Compound & Space group & Case & Functional & Remark & Result \\
\hline
anosovite-type Ta$_3$N$_5$ & - & aluminum interstitial (Al$_\text{i}$), μ$_i$ = μ$_i$(pure element) for every species & HSE06 & a lower state may be missing; not checked against measurements & formation energy with Fermi level in mid gap -1.95 eV; most stable charge with Fermi level in mid gap 3 e; formation energy with Fermi level at valence band top (charge +3) -5.36 eV \\
zinc blende Ge$_{0.5}$Si$_{0.5}$ & F-43m & substitutional zinc on the silicon site (Zn$_\text{Si}$), μ$_i$ = μ$_i$(pure element) for every species & r²SCAN with HSE06 band edges & not checked against measurements & formation energy with Fermi level in mid gap 1.21 eV; most stable charge with Fermi level in mid gap -2 e \\
model native oxide of Cu: Cu$_2$O(100), bridging OH coverage 5.6 per nm² & - & reaction OH* + EtOH → OEt* + H2O (EtOH = ethanol), surface cell area 1.43 nm² & HSE06-D3(BJ)//r²SCAN+rVV10 & r2SCAN+rVV10 missed its lab check on barriers; a lower path may exist & activation barrier (from the adsorbed state) 0.91 eV; transition-state energy (relative to the separated reactants) 0.17 eV \\
wurtzite Al$_{0.67}$Sc$_{0.33}$N with Mg on 2.08% of the cation sites and O on 2.08% of the anion sites & - & single-domain, fully relaxed Al$_{31}$Sc$_{16}$MgN$_{47}$O supercell, one special quasi-random structure & r2SCAN & not checked against measurements & piezoelectric constant e33 2.52 C/m²; piezoelectric constant e31 -0.74 C/m²; piezoelectric constant e15 -0.23 C/m²; piezoelectric constant e31,f of a clamped film -2.37 C/m² \\
the Si adatom on Mo/Si-terminated A15 Mo3Si(100) & - & ideal cut, lowest-energy termination & RPBE + transition-state theory with r²SCAN vibrations & the same calculation in r2SCAN missed its lab check on pure metals' adatoms & log10 of the defect's own diffusion coefficient in cm²/s at 300 °C (along the slower of two perpendicular surface axes) -7.6; log10 of the surface mass-transport diffusivity δD in cm³/s at 100 °C (along the slower of two perpendicular surface axes, stoichiometric crystal) -25.9; log10 of the surface mass-transport diffusivity δD in cm³/s at 300 °C (along the slower of two perpendicular surface axes, stoichiometric crystal) -20.3; log10 of the surface mass-transport diffusivity δD in cm³/s at 400 °C (along the slower of two perpendicular surface axes, stoichiometric crystal) -18.8 \\
Br–Rb pair (neutral atoms, isolated) & - & lowest potential curve found, separated-atom asymptote set to zero & scalar-relativistic r²SCAN & not checked against measurements & interaction energy (0.7 Å apart) 650.7 eV; interaction energy (0.8 Å apart) 401.8 eV; interaction energy (0.9 Å apart) 262.6 eV; interaction energy (1 Å apart) 177.0 eV; interaction energy (1.1 Å apart) 120.5 eV; interaction energy (1.2 Å apart) 82.65 eV \\
near-interface oxygen vacancy in a-Al$_2$O$_3$/a-SiO$_2$ & - & layer: amorphous SiO$_2$, distance from interface 2: 3.0 Å, bonded atoms: 2 Si & HSE06 & one site in one model; not converged with the cell's size; this method missed its lab check & effective correlation energy U (charge +1) -0.21 eV \\
amorphous Ga-Zn-O with Ga:Zn = 1:5 & - & Zn atom (bonded to 4 O at 1.85 to 2.03 Å), pristine, quenched model 1 & LAK on r²SCAN geometries & such values missed their lab check; a learned potential made the glass & quadrupole coupling C_Q of ⁶⁷Zn -24.3 MHz \\
reaction W(cyclo[CCHCHCHCH])(Cp)* → W(Cp)* + cyclo[CCHCHCHCH]* on W(110) & - & - & r²SCAN+rVV10//rev-vdW-DF2 & this method puts whole depositions too far uphill & reaction energy (each species adsorbed separately) 0.37 eV \\
Al$_3$Zr & I4/mmm & aluminum-site vacancy (V$_\text{Al}$), Al3Zr-type (D0_23) structure, site symmetry -4m2, multiplicity 4 & RPBE + dilute-defect thermodynamics with r²SCAN vibrations & the same calculation in r2SCAN missed its lab check on diffusion in compounds & log10 of the equilibrium concentration per lattice site at 400 °C (stoichiometric crystal) -14.2; log10 of the equilibrium concentration per lattice site at 400 °C (0.2 at.% excess Al) -16.6; log10 of the equilibrium concentration per lattice site at 400 °C (0.2 at.% excess Zr) -12.3 \\
monoclinic HfO$_2$ & P2$_1$/c & nitrogen-hydrogen pair (N$_\text{i}$–H$_\text{i}$), total spin moment of 1 μB in the -1 charge state and 0 μB in the -2 charge state, with a metastable structure in the -2 charge state & DD-r²SCAN & one charge is never the lowest (negative U); the same atoms are lower as another defect; such barriers missed their lab check, and real ones can be far lower & classical capture barrier from the configuration-coordinate curves (electron capture at charge -1) 0.31 eV; Marcus capture barrier (electron capture at charge -1) 0.35 eV \\
gaseous SiCl3OCH(CH2N(CH3)2)(CH3) & - & 10 Pa in 100 Pa N$_2$ & unimolecular rate theory on PBE0-D3(BJ) & the same calculation in ωB97M-V missed its lab check on main-group rates; faster routes may be missing & log10 of the total one-step unimolecular decomposition rate in s⁻¹ (100 °C) -17.1; log10 of the total one-step unimolecular decomposition rate in s⁻¹ (200 °C) -10.4; log10 of the total one-step unimolecular decomposition rate in s⁻¹ (300 °C) -6.1; log10 of the total one-step unimolecular decomposition rate in s⁻¹ (400 °C) -2.7; temperature at which the total one-step unimolecular decomposition rate reaches 0.01 s⁻¹ 420 °C \\
free-standing (010)-cut slab of Pbca TiO$_2$ (brookite) containing 7 layers of metal atoms & - & indexed with a = 9.2 Å, b = 5.4 Å, c = 5.1 Å, no adsorbates & LDA on r²SCAN+rVV10 geometries & not checked against measurements & surface energy (mean of both faces) 1.2 J/m²; magnitude of the difference between its faces' vacuum levels 0.01 eV \\
alpha-quartz SiO$_2$ & - & hydrogen-phosphorus pair (H$_\text{i}$–P$_\text{Si}$), global-minimum configuration found for each charge state & r2SCAN & not checked against measurements & relaxation volume (charge 0) 4.0 Å³; slope of the formation energy with tensile biaxial strain in the (001) plane (charge 0) -7 meV/%; slope of the formation energy with tensile strain under uniaxial stress along [100] (charge 0, minimum over orientations) -29 meV/%; slope of the formation energy with tensile strain under uniaxial stress along [100] (charge 0, maximum over orientations) 24 meV/% \\
S on Mo's site in free-standing monolayer MoSSe (Janus 2H) & - & - & r²SCAN+rVV10+SOC & an unsure charge correction; such values missed their lab check & transition level above valence band (-1/-2) 2.24 eV; transition level below conduction band (-1/-2) -0.65 eV; transition level relative to the vacuum level (-1/-2) -3.57 eV \\
AlH$_3$(N(CH$_3$)$_3$)* → AlH$_2$(N(CH$_3$)$_3$)* + H* on Ir(111) & - & - & r²SCAN+rVV10//rev-vdW-DF2 & the same calculation in rev-vdW-DF2 missed its lab check; it probably has a faster way to split & activation barrier from the adsorbed reactant 0.14 eV; energy of the transition state relative to the gas-phase reactant -5.14 eV \\
second transition state in the aqueous cleavage of the Si-O bond of Si(NH2)2(OH)-OSiH3 (a cluster model of silicon oxynitride) by HF & - & 3 further explicit waters, etchant at 1 mol/L, associative path; at this point: 2 H transfers & ωB97M-V/SMD//B3LYP-D4 & - & Si-O Wiberg bond order (bond to the leaving group) 0.65; intrinsic atomic orbital charge on the central Si 1.81 e; intrinsic atomic orbital charge on the leaving O -1.03 e \\
C on Si's site near the interface of SiO2 on 4H-SiC(1-100) & - & 1.1 Å into the 4H-SiC from interface 1, at a site bonded to 3 C + 1 O & HISS & one site in one model; the same calculation in HSE06 missed its lab check & effective correlation energy U (charge 0) 3.89 eV; effective correlation energy U (charge -1) -0.20 eV \\
Si(100)-2×1 saturated with coadsorbed OH and H (one pair per dimer, all OH on one side of the row) & - & reaction O-H* + ZrCl4 → O-ZrCl3* + HCl (first ligand exchange), cell area 1.18 nm² & r²SCAN+rVV10 & not checked against measurements & adsorption energy before reaction (negative if bound) -1.26 eV; reaction energy (from the separated reactants to the separated products) -0.50 eV; reaction energy (from the separated reactants to the adsorbed products, before desorption) -0.71 eV; desorption energy of the gaseous product 0.21 eV \\
pristine Ru(0001) compared to a-HfO$_2$ with a surface OH density of 6.7 per nm² & - & initial uptake of (cyclopentadienyl)tris(dimethylamido)hafnium after the inhibitor butylamine (100 Pa; a full layer wherever it stays), precursor pressure of 10 Pa & transition-state theory on optB88-vdW//r²SCAN+rVV10 (no better than guessing on published processes) & r2SCAN+rVV10 missed its lab check on sticking probabilities; first steps on ideal surfaces, not a film's selectivity; one patch of a glass that a learned potential made; this approach missed its lab check on selectivity; uptake on Ru(0001) may be too high & log10 of the uptake rate on Ru(0001) over that on HfO2 (150 °C) -13.6 \\
amorphous InGaZnO4 of low density (5.24 g/cm³) & - & Ga atom (neighbours O at 1.87, 1.90, 1.90, 1.94 and 1.98 Å; nearest metal Ga at 2.69 Å; 4.98 Å from the defect) at an O vacancy holding one H (charge 0; as H on metal; the missing O was bonded to 1 In, 1 Ga and 1 Zn; nearest metals Ga at 1.9 Å, Zn at 2.3 Å, In at 2.3 Å, Zn at 2.7 Å and In at 3.2 Å) & LAK on r²SCAN geometries & a learned potential made the glass; it may ionize in a larger cell; this form is never the stable one in HSE06 & net s spin on the atom (in its PAW sphere) 0.004 electrons; net p spin on the atom (in its PAW sphere) 0.004 electrons; net d spin on the atom (in its PAW sphere) 0.001 electrons \\
LaGa$_6$ & P4/nbm & at the r2SCAN equilibrium geometry & r2SCAN & - & product ρλ of resistivity and mean free path (constant mean free path, along a) 23.3 ×10⁻¹⁶ Ω m²; product ρλ of resistivity and mean free path (constant mean free path, along c) 56.4 ×10⁻¹⁶ Ω m²; product ρλ of resistivity and mean free path (constant mean free path, from the conductivity's mean over directions) 29.0 ×10⁻¹⁶ Ω m² \\
gas-phase ion-pair formation e⁻ + MoCp(allyl)(CO) → MoCp(CO)⁺ + allyl⁻ + e⁻ & - & - & r²SCAN-D4//ωB97X-D3(BJ) & not checked against measurements; a ground state's spin is unsure & thermochemical threshold energy at 0 K 9.35 eV \\
SiCl$_3$I* dissociation to SiCl$_2$I* + Cl* over Si-terminated HfSi(210) (lattice constants b < c < a) & - & - & rev-vdW-DF2 & not checked against measurements; an adsorbate has partly split & reaction energy (each species adsorbed separately) -1.06 eV \\
zinc-blende InP & F-43m & vacancy of In, charge -1, spin 1, about C2v symmetry, nucleus: In with 4 P at 2.56 Å, 4.8 Å from the atom with the most spin, mean of 6 alike & r²SCAN on HSE06 geometries & a lower, rearranged state exists; the ground state is unsure & net spin on the atom (in its Voronoi cell) -0.001 electrons \\
amorphous SiO$_2$ containing one OH for every six silicon atoms (simulated as Si$_{36}$O$_{75}$H$_6$) & - & one NH3 molecule, closest guest–host pair H···O at 2.01 Å, in one cell's bottleneck centred 0.6 Å from the nearest atom of the glass without the guest & transition-state theory on r²SCAN+rVV10 & not checked against measurements; the glass is a bond-switching model; what the saddle joins is unconfirmed; the barrier is only a lower bound for its path; a lower path may be missing; uncertain by an order of magnitude or more; a real film may be far more permeable & log10 of the permeability in mol/(m s Pa) (that cell's, dilute gas, 200 °C) -22.5; log10 of the permeability in mol/(m s Pa) (that cell's, dilute gas, 400 °C) -20.6 \\
In-Ga-Zn oxide (amorphous, 1:3:2 metal atomic ratio) & - & Ga atom (bonded to 5 O; 2.65 Å from the defect) at interstitial H (charge -1; as a hydroxyl; nearest metals Zn at 2.2 Å, Ga at 2.5 Å, Ga at 2.7 Å, In at 2.8 Å and Ga at 3.0 Å) & r2SCAN & not checked against measurements; a learned potential made the glass; it may ionize in a larger cell; metals trap two of the electrons, and in HSE06 such forms are almost never as stable as charge +1; includes a lasting rearrangement of the glass; without the cell's charged background, about 0.2 eV higher per unit of positive charge; with the core hole its sign may differ & initial-state Ga 1s binding-energy shift (relative to its element's mean in the defect-free film) -0.35 eV; initial-state Ga 1s binding-energy shift (relative to the same atom without the defect) -0.27 eV \\
fluorinated beta-Ga$_2$O$_3$(010), 11.6 F/nm² & - & ligand transfer F* + Al(CH3)3 → CH3* + AlF(CH3)2, which hands CH3 to a top Ga atom (originally bonded to 3 F and 2 O; already with 1 CH3 in place of as many F), 1.37 nm² supercell & r²SCAN+rVV10 & a ligand has nearly transferred in the adsorbed state; the surface is metastable, as it has a lower form & zero-point correction to the adsorption energy before reaction 0.06 eV \\
Ag–In pair (neutral atoms, isolated) & - & lowest of the calculated electronic states & scalar-relativistic r²SCAN & - & highest occupied orbital energy (1.4 Å apart) -4.18 eV; highest occupied orbital energy (1.5 Å apart) -3.95 eV; highest occupied orbital energy (1.6 Å apart) -4.00 eV; highest occupied orbital energy (1.8 Å apart) -4.18 eV; highest occupied orbital energy (2 Å apart) -4.29 eV; highest occupied orbital energy (2.2 Å apart) -4.35 eV \\
Al$_3$Sc & Pm-3m & isolated 0.72 nm thick (110) slab, conduction along [1-10] at 300 K, ordered array of 4.2 nitrogen adatoms per nm² on the upper face of 5 atomic layers ending in aluminum on both sides & RPBE on rescaled r²SCAN geometries & not checked against measurements & ballistic conductance per width (Fermi level shifted by -0.2 eV) 3.08 G₀/nm; ballistic conductance per width (Fermi level shifted by -0.1 eV) 3.61 G₀/nm; ballistic conductance per width (Fermi level shifted by +0.1 eV) 3.38 G₀/nm; ballistic conductance per width (Fermi level shifted by +0.2 eV) 3.24 G₀/nm \\
gaseous TiCpMe2⁺ & - & singlet, cation of: (cyclopentadienyl)dimethyltitanium & ωB97X-D3(BJ) & - & zero-point energy 4.215 eV \\
bare Mo(110) & - & ordered monolayer of the phosphonic acid C6H6F9O3P (R-PO(OH)2 → RPO3H* + ½ H2, R = 1H,1H,2H,2H-perfluorohexyl), 3.58 molecules per nm², 1 per cell & optB88-vdW on rev-vdW-DF2 geometries & this kind of calculation missed its lab check; such changes were mostly too negative; noisy by about 0.05 eV & change in work function on coating -0.15 eV \\